Calculated properties

Task: estimate the AM05 result for RuCS (#31).
Answer: near-Fermi-level density of states (DOS, window half-width ≈ 0.2 eV) 0.215 states/eV per atom

Task: estimate the PBEsol result for neutral interstitial Hg in Zn4HgAs3 (#123) (32-atom cell, μ_i = μ_i(pure element)).
Answer: formation energy 1.82 eV

Task: estimate the mBJ result for a substitutional Rb impurity at the K site in alpha-KHF2 (#140) (1 out of 8).
Answer: calculated largest spacing between adjacent energy levels near the Fermi level 11.52 eV and calculated gap between the highest occupied and lowest unoccupied levels 11.52 eV

Task: estimate the r2SCAN result for the (100) surface of VNbO4 (I-4m2) (3.9 Å film).
Answer: E_vac − E_CBM 4.67 eV

Task: estimate the PBE result for LaTeO (#64) (remark: doubtful).
Answer: near-Fermi-level density of states (DOS, window half-width ≈ 0.4 eV) 0.147 states/eV per atom

Q: What does r2SCAN give for KCsH2F4 (#97)?
A: The direction-averaged hole mass m_h (harmonic mean) is 3.161 mₑ.

Q: What does LDA give for an ultrathin sheet of MoPI (#186) (2 layers thick)?
A: The near-Fermi-level density of states (DOS, window half-width ≈ 0.2 eV) is 0.472 states/eV per atom.

Q: What does PBEsol give for AlGaMo6 (#200)?
A: The near-Fermi-level density of states (DOS, window half-width ≈ 0.4 eV) is 0.436 states/eV per atom.

Task: estimate the LDA result for a substitutional Sb impurity at the Sn site (site 2 of 2) in Sn2ReMoS8 (#25) (1 out of 4) (remark: doubtful: it includes the strain energy of another functional's geometry).
Answer: substitutional energy 0.52 eV

Task: estimate the r2SCAN result for Ga substituting for Ni (site 3 of 3) in Rb4Pd3Ni3S8 (C2) (1 in 6).
Answer: net spin magnetization integrated over the cell 1 μB and maximum site-projected spin moment 0.782 μB

Task: estimate the r2SCAN+D3(BJ)-ATM result for TiK2F6(10-10) (#164) (9.9-Å-thick slab).
Answer: calculated direct band gap 5.474 eV

Task: estimate the MS2 result for AlGa2AsSb2 (#8).
Answer: calculated energy band gap 0.46 eV